First-principles data

- MgHgTe$_{2}$ (R3m), (11$\bar{2}$0) face, film 4.6 angstroms in thickness: WC EA 3.31 eV
- Ga$_{3}$NPAs (Imm2), (100) face, film 5.5 angstroms in thickness: GGA-PBEsol EA 4.72 eV
- BSe (P-3m1), sheet, 1 layer: LDA+SOC EA 3.06 eV
- Zn$_{2}$CdS$_{2}$Te (P3m1), (11$\bar{2}$0) face, film 10.2 angstroms in thickness: GGA-PBEsol EA 4.01 eV
- SnAg$_{2}$S$_{2}$Te (Cmc2$_{1}$), (100) face, film 6.1 angstroms in thickness: GAM EA 3.98 eV
- Pb$_{2}$HgBr$_{4}$ (C2/m), (001) face, film 21.7 angstroms in thickness: LDA EA 4.89 eV
- NaAg2Cl3 (I4/mmm), (110) surface, 11.0 Å film: HSE06 EA 3.24 eV
- AgCsBr$_{2}$, (100) film, ~10 Å thick, outermost Ag replaced by Li: GGA-PBEsol EA 2.54 eV
- SnGeSeTe (R3m), (11$\bar{2}$0) face, film 6.3 angstroms in thickness: LAK EA 4.05 eV
- KAsF$_{6}$ (R$\bar{3}$m), (11$\bar{2}$0) face, film 7.5 angstroms in thickness: GGA-PBEsol EA 4.02 eV
- AgAsO$_{3}$ (C2/m), (110) face, film 4.1 angstroms in thickness: r²SCAN EA 4.47 eV
- CoLiNa$_{2}$H$_{6}$ (P$\bar{3}$m1), (11$\bar{2}$0) face, film 7.5 angstroms in thickness: LDA EA 3.06 eV
- ScNaK$_{2}$F$_{6}$, (100) film, with a thickness of about 12 Å: GGA-PBEsol EA 1.72 eV
- Zn$_{4}$MgS$_{4}$Te (R3m), (11$\bar{2}$0) face, film 5.9 angstroms in thickness: r2SCAN+rVV10+SOC EA 3.26 eV
- Y$_{2}$SrTe$_{4}$ (Cmcm), (110) face, film 8.3 angstroms in thickness: EV93 EA 3.14 eV
- K4ZnSb2 (R-3m, no. 166), (10-10) facet, 8.6 Å film: r2SCAN+D3(BJ) EA 1.60 eV
- RbCl$_{3}$ (P$\bar{1}$), (100) face, film 22.0 angstroms in thickness: EV93 (remark: doubtful: the run may have ended in a false, metastable or unconverged electronic or spin state) EA 4.24 eV
- RhTaBaO$_{6}$ (P312), (11$\bar{2}$0) face, film 5.3 angstroms in thickness: HSE06 EA 5.05 eV
- Si (P2$_{1}$/m), (100) face, 14.2 Å film with H-terminated surfaces: r²SCAN (remark: doubtful: the cell isn't fully relaxed) EA 4.02 eV
- Na4SnSe4 (P-421c), (001) surface, 10.9 Å film: TM EA 3.84 eV
- SrMgH4 (Cmc21), (010) surface, 13.3 Å film: r²SCAN EA 1.82 eV
- LaPtI, Te substituting for I in a sheet, 1 in 8: HSE06 (remark: doubtful) EA 4.75 eV
- Cd2SnO4 (Pbam), (110) surface, 9.7 Å film: HSE06 EA 4.41 eV
- PdRbCsSe$_{2}$ (Imm2), (100) face, film 15.3 angstroms in thickness: TASK EA 1.89 eV
- In$_{4}$PAs$_{3}$ (Cm), (010) face, film 6.4 angstroms in thickness: HSE06 EA 4.29 eV
- Cs2SnBr4I2 (I4/mmm), (100) surface, 11.9 Å film: AM05 EA 4.92 eV
- PdNa$_{2}$H$_{4}$ (I4/mmm), (101) face, film 12.3 angstroms in thickness: r²SCAN EA 2.32 eV
- Ca$_{3}$N$_{2}$ (C2/m), (100) face, film 12.1 angstroms in thickness: LDA EA 2.32 eV
- PdPt$_{3}$S$_{8}$ (R$\bar{3}$m), sheet, 2 layers thick: HSE06+D3 EA 5.10 eV
- H$_{3}$OBr, neutral O vacancy defect in a sheet, 35-atom host supercell: HISS (remark: doubtful) EA 1.85 eV
- InLiI$_{4}$O$_{12}$, substitutional Ti on the I site (site 2 of 2) in a sheet, substituted fraction x = 1/8: GGA-PBEsol (remark: doubtful) EA 6.19 eV
- CdCaCs$_{2}$I$_{6}$ (P$\bar{3}$m1), (10$\bar{1}$0) face, film 21.4 angstroms in thickness: PBEsol+D3(BJ) EA 3.09 eV